First-principles data

CuTlC2O6 (space group R-3, #148)
functional: PBE
net magnetic moment: 0.0 μB per atom

LuTaPtZn (space group P4mm, #99), on the lattice of ScTaPtZn
functional: PBEsol
calculated band gap: 0.0 eV

ordered Ge0.8Si0.2 (space group Imma, #74)
functional: PET-MAD-S 1.6 (machine-learned potential)
volume: 22 Å³ per atom

Rb3Cl2Br (space group P-6m2, #187)
functional: PET-MAD-S 1.6 (machine-learned potential)
remark: without LO-TO splitting
highest zone-center phonon frequency: 162 cm⁻¹

CoCuSi2 (space group Pmn21)
functional: PBE
volume: 13 Å³ per atom

In2PSb (space group P3m1), +1% biaxial strain in the (0001) plane
functional: LDA
density of states within about 0.2 eV of the Fermi level: 0.059 states/eV per atom
energy relative to the unstrained cell: 1.978 meV/atom
mean in-plane stress, positive in tension: 1.088 GPa

L10 TiGa (space group P4/mmm, #123), +1.2% biaxial strain in the (001) plane
functional: PBEsol
remark: doubtful
mean in-plane stress, positive in tension: 2.317 GPa

Pb2HfNbO6 (space group P4/mmm, #123), at 9 GPa
functional: PBEsol
density of states at the Fermi level: 0.369 states/eV per atom

KNbSe3 (space group R3m, #160), at 1.5 GPa
functional: PET-MAD-S 1.6 (machine-learned potential)
volume: 27 Å³ per atom

Ga3PAsSb (space group P3m1, #156), -1.5% biaxial strain in the (0001) plane
functional: PBEsol
remark: doubtful
density of states within about 0.2 eV of the Fermi level: 0.036 states/eV per atom

WMoS3Se (space group P3m1, #156)
functional: vdW-DF
formation energy: -0.9 eV per atom

CoCdO2 (space group R-3m, #166), on the lattice of CoNiO2
functional: PBE
mean Fermi velocity: 1.180 10⁵ m/s
spin polarisation near the Fermi level: -71.89 %
largest spin moment on one atom: 2.472 μB

Na2MnFeF6 (space group C2/m, #12)
functional: PBEsol
remark: not the ground state; doubtful: it includes the strain energy of another functional's geometry
formation energy: -2.4 eV per atom

HgSnS2 (space group P-6m2), on the lattice of CdSnS2
functional: rev-vdW-DF2
mean distance to the nearest neighbour: 2.565 Å
mean distance from the Hg site to its 3 nearest neighbours: 2.442 Å

Sn4S5Te2Se, two-dimensional crystal, +0.5% biaxial strain in its plane
functional: PBE
mean distance to the nearest neighbour: 2.673 Å
height between the outermost atoms: 3.558 Å
shortest distance from S to its first shell of neighbours: 2.591 Å
longest distance from S to its first shell of neighbours: 2.658 Å

ordered ReSe0.25Te1.75 (space group P3m1, #156)
functional: r2SCAN
density of states within about 0.4 eV of the Fermi level: 0.756 states/eV per atom